First-principles data

HfO2 in the tetragonal P42/nmc phase with 6.25% aluminum and 6.25% tantalum substitution on the cation sublattice, epitaxial constraint: polar phase (001), biaxial strain +2%, orientation of lowest energy for this phase, 1 SQS, Hf28Al2Ta2O64
functional: HSE06 on r2SCAN+rVV10 geometries
remark: the same calculation in r2SCAN+rVV10 missed its lab check; the tetragonal cell is distorted, and is tetragonal only on average
energy relative to the monoclinic film: 94.0 meV per formula unit